DFT (r2SCAN) predicts that FeBe<sub>5</sub> (space group P-3m1, no. 164) has a B<sub>0</sub> of 132 GPa.